Ho3Pt2(211) [P4/mbm] was studied in r2SCAN meta-GGA, where its electron work function equals 3.3 eV.